Calculated properties

crystal & symmetry & method & volume per atom [Å³ per atom] \\
\hline
LiBaBi & P63/mmc & GGA-PBEsol & 32 \\